First-principles data

formula & system & method & remark & result \\
\hline
initially bare GaN(10-10), after adsorbing 12.2 Cl per nm² & reaction HCl(g) → Cl(surface) + 1/2 H2(g), 0.99 nm² cell & rev-vdW-DF2//r2SCAN+rVV10 & not checked against measurements; a rebuilt layer, which a real surface needn't reach & mean reaction energy (from zero up to this coverage) -0.47 eV \\
N-covered Rh(100) at a coverage of 7.0 N atoms/nm², starting from the clean surface & reaction N(g) → N(surface), 1.15 nm² supercell & rev-vdW-DF2//r2SCAN+rVV10 & r2SCAN+rVV10 missed its lab check; r2SCAN+rVV10's magnetism here may be an artefact & mean reaction energy (from zero up to this coverage) -5.70 eV \\
Br-covered Mo(211) at a coverage of 8.3 Br atoms/nm², starting from the clean surface & reaction 1/2 Br2(g) → Br(surface), 0.97 nm² supercell & RPBE//r2SCAN+rVV10 & r2SCAN+rVV10 missed its lab check; r2SCAN+rVV10's magnetism here may be an artefact & mean reaction energy (from zero up to this coverage) -2.11 eV; mean reaction energy (from 6.2 per nm² up to this coverage) -1.46 eV \\
initially bare Ag(100), after adsorbing 9.0 F per nm² & reaction F(g) → F(surface), 1.33 nm² cell & r2SCAN+rVV10 & this method missed its lab check & mean reaction energy (from zero up to this coverage) -3.70 eV \\
initially clean NiSi(010) (Pnma setting, b the shortest axis) after adsorption of 14.2 N/nm² & reaction N(g) → N(surface), 1.13 nm² supercell & r2SCAN+rVV10 & not checked against measurements; a rebuilt layer, which a real surface needn't reach; the starting surface has a lower form & mean reaction energy (from zero up to this coverage) -5.82 eV \\
initially unpassivated NiAl(110) with nitrogen adsorbed to an areal density of 4.3 atoms/nm² & reaction 1/2 N2(g) → N(surface), 0.92 nm² supercell & RPBE//r2SCAN+rVV10 & r2SCAN+rVV10 missed its lab check; a rebuilt layer, which a real surface needn't reach & mean reaction energy (from zero up to this coverage) 0.22 eV; mean reaction energy (from 1.1 per nm² up to this coverage) 0.23 eV \\
fluorinated β-Ga₂O₃(010) (reconstructed, terminal and bridging F) with 2.2 O per nm² each replaced by 2 F & reaction O(surface) + 2 HF(g) → 2 F(surface) + H2O(g), 1.37 nm² supercell & RPBE//r2SCAN+rVV10 & not checked against measurements; a rebuilt layer, which a real surface needn't reach & mean reaction energy (from zero up to this coverage) -0.91 eV \\
initially bare tetragonal SrTiO3(001), SrO-ended, after adsorbing 7.4 HF per nm² & reaction HF(g) → HF(surface, split or whole), 1.21 nm² cell & rev-vdW-DF2//r2SCAN+rVV10 & not checked against measurements; a rebuilt layer, which a real surface needn't reach & mean reaction energy (from zero up to this coverage) -1.74 eV; mean reaction energy (from 5.0 per nm² up to this coverage) -1.51 eV \\
Si(111)-(2×2) with adatoms and rest atoms and 2.0 HBr nm⁻² adsorbed on the initially clean surface & reaction HBr(g) → HBr(surface, split or whole), 1.53 nm² supercell & HSE06//r2SCAN+rVV10 & r2SCAN+rVV10 missed its lab check on metals; a rebuilt layer, which a real surface needn't reach & mean reaction energy (from zero up to this coverage) -2.97 eV; mean reaction energy (from 0.7 per nm² up to this coverage) -2.93 eV \\
initially bare 4H-SiC(11-20), after adsorbing 22.4 O per nm² & reaction 1/2 O2(g) → O(surface), 1.07 nm² cell & RPBE//r2SCAN+rVV10 & r2SCAN+rVV10 missed its lab check on metals; a lower structure may exist; a rebuilt layer, which a real surface needn't reach & mean reaction energy (from zero up to this coverage) -3.05 eV; mean reaction energy (from 14.9 per nm² up to this coverage) -2.39 eV \\
initially bare CoSi2(111), ending in a Si-Co-Si trilayer, after adsorbing 3.6 N per nm² & reaction 1/2 N2(g) → N(surface), 1.10 nm² cell & r2SCAN+rVV10 & not checked against measurements; a rebuilt layer, which a real surface needn't reach; this coverage is unstable against its neighbours, or a lower structure was missed & mean reaction energy (from zero up to this coverage) -0.50 eV; mean reaction energy (from 0.9 per nm² up to this coverage) -0.67 eV \\
amorphous Si2N2O with 1.7 NH2, 3.4 OH and 3.4 NH per nm², after adsorbing 5.1 HCl per nm² & reaction HCl(g) → HCl(surface, split or whole), 1.18 nm² cell & RPBE//r2SCAN+rVV10 & not checked against measurements; a rebuilt layer, which a real surface needn't reach; its edge-sharing tetrahedra may be unusually reactive; one patch of a glass that a learned potential made; the starting surface has a lower form & mean reaction energy (from zero up to this coverage) -0.77 eV; mean reaction energy (from 3.4 per nm² up to this coverage) -0.63 eV \\